interface between crystalline AlNi and a-Al2O3 by DFT (r2SCAN) (remark: a learned potential made the glass) -> work function Φ of the detached electrode 4.360 eV, ideal work of separation with unrelaxed surfaces 2.376 J m⁻²
Sb(0001) on Si-ended W5Si3(110) (W5Si3 structure) by r2SCAN+rVV10 -> separation work 0.88 J m⁻², metal–substrate work of adhesion W_a (not exceeding 2σ_metal) 0.60 J m⁻², contact angle 0 degrees, interface spacing 1.90 angstrom
R32 Ga7Te10(01-12)/F-43m CdSe(110) interface by r2SCAN+rVV10 with HSE06 band edges -> barrier height for holes going from Ga7Te10 to CdSe 0.76 eV, barrier height for electrons going from CdSe to Ga7Te10 0.86 eV
Sr0.5Pb0.5TiO3/SrTiO3 heterojunction, strained to Sr0.5Pb0.5TiO3 (001) by a dielectric-dependent hybrid + spin-orbit coupling (remark: this method failed a lab check: barrier for electrons) -> barrier height for electrons going from Sr0.5Pb0.5TiO3 to SrTiO3 0.061 eV
P6_3/mmc MoS2(0001) covered by I-42d CuAlSe2(101) by r2SCAN+rVV10 -> ideal work of separation (W_sep) 0.23 J m⁻², shortest nearest-neighbour distance across the interface 2.27 angstrom, dipole potential step across the interface 0.31 eV
La on CdS(0001) by r2SCAN with HSE06 band edges (remark: this method failed a lab check: a barrier's change between two contacts on one III–V crystal; this method failed a lab check: a barrier's change between two nitrides or other such compounds on Si or Ge) -> electron injection barrier -0.33 eV, hole injection barrier 2.50 eV
La replacing Ti at the interface between C49-TiSi2(010) and Si(001), impurity sheet density 0.84×10¹⁴ cm⁻² by DFT (r2SCAN) (remark: an idealized interface; this method failed its lab check) -> n-SBH shift relative to the undoped interface 0.01 eV
R-3m Bi2Se3(0001)/I-42d SiO2(110) interface by r2SCAN+rVV10 with HSE06 band edges -> barrier height for holes going from Bi2Se3 to SiO2 3.76 eV